O6 Pt1 Ra2 Sr1 (#225) | hybrid DFT (HSE06) (remark: doubtful: it includes the strain energy of another functional's geometry) | formation energy -1.7 eV per atom
Li2 Na2 Pb1 Sb2 (#166) | optB88-vdW (remark: doubtful: it includes the strain energy of another functional's geometry) | formation energy -0.5 eV per atom
Au2 Mg3 Zn2 (#65) | hybrid DFT (HSE06) (remark: doubtful: it includes the strain energy of another functional's geometry) | formation energy -0.3 eV per atom
Ni12Zn3Ge (Im-3m) | DFT (PBEsol) | formation energy -0.2 eV per atom
ordered TiW$_{0.5}$Mo$_{0.5}$C$_{2}$ (#12) | SevenNet-l3i5 (machine-learned potential) | formation energy -0.5 eV per atom
WAs (Cmcm) | rVV10 (remark: doubtful: it includes the strain energy of another functional's geometry) | formation energy 0.4 eV per atom
Mg6 S2 Se1 Te3 (#157) | DFT (PBEsol) | formation energy -1.0 eV per atom
Na2Li2V4Se5S3 (Cm) | DFT (r2SCAN) | formation energy -1.1 eV per atom
MgLu2TiO6 (R-3) | r2SCAN+rVV10 | formation energy -3.5 eV per atom
Al1 Cu3 La2 Pd3 (#1) | PET-OMat-S (machine-learned potential) | formation energy -0.5 eV per atom
ordered Al$_{0.125}$In$_{0.375}$Ga$_{0.5}$P$_{0.75}$Sb$_{0.25}$ (#6) | DFT (PBEsol) | formation energy -0.2 eV per atom
La4Al2O (I4/mmm) | DFT (r2SCAN) | formation energy -1.1 eV per atom